DFT results

According to HSE06 hybrid DFT, Li2 O4 Rb2 Si1 (C2/m, No. 12) has a theoretical energy band gap of 5.30 eV.

According to MS2, CoSn2 (I4/mcm) (+3% uniaxial strain along [110]) has a theoretical energy band gap of 0.00 eV.